Zr2Ni2Sn (P42/mnm); r2SCAN; mean Bader basin volume (Zr) 14.2 Å³; mean Bader basin volume (Ni) 16.6 Å³; mean Bader basin volume (Sn) 23.6 Å³
LiCeTiO4 (P4/nmm, no. 129); r2SCAN+U; mean electron effective mass 1.00 m_e
CaMg2Au2Ga2 (R-3m, no. 166); r2SCAN; colour CIELAB (L*) 75; colour CIELAB (a*) 13; colour CIELAB (b*) 8; colour CIELAB (C*) 16
Rb2PaNpO6 (P4/mmm, no. 123), 237Np Mössbauer spectroscopy; r2SCAN; isomer shift against NpAl2 (Np) -35 mm/s
PaCo5P2 (Immm, no. 71); r2SCAN; interband ε2 (3 eV) 15; interband ε2 (5 eV) 7.7
Sr2PdPt3Bi4 (P-4m2, no. 115); r2SCAN+rVV10; electrons per atom (filled shells, Pd 4d) 9.5; band centre from the Fermi level (filled shells, Pd 4d) -2.88 eV; electrons per atom (filled shells, Pt 5d) 9.2; band centre from the Fermi level (filled shells, Pt 5d) -3.22 eV; electrons per atom (filled shells, Bi 6s) 1.8; band centre from the Fermi level (filled shells, Bi 6s) -11.31 eV
ThMnPN (P4/nmm); r2SCAN; mean electron effective mass 2.60 m_e
Li2Mg5H12 (C2/m, no. 12); r2SCAN; energy above hull 68 meV/atom; cohesive energy 2.33 eV/atom; density 1.41 g/cm³
lithiomarsturite (LiCa2Mn2Si5O14(OH)); r2SCAN+U; bulk over shear modulus 1.88; longitudinal sound speed 7.30 km/s; transverse sound speed 4.07 km/s; mean sound speed 4.54 km/s; Debye temperature 600 K; minimum lattice thermal conductivity 1.7 W/(m K)
Mn2Pd3 (I4/mmm, no. 139); r2SCAN+SOC; magnetic anisotropy constant -0.69 MJ/m³; magnetic anisotropy energy -0.16 meV per magnetic atom
Tl2MnCrBr6 (I4/m); HSE06; theoretical least direct gap 2.78 eV; theoretical band gap with spin-orbit coupling 2.71 eV
Ti2GaAl2 (P4/m, no. 83); r2SCAN; plasma frequency 3.20 eV; rms Fermi velocity 3.32 ×10⁵ m/s; resistivity times mean free path 16.9 ×10⁻¹⁶ Ω m²; lowest plasma frequency 2.85 eV; highest plasma frequency 3.37 eV; resistivity times mean free path along best axis 16.2 ×10⁻¹⁶ Ω m²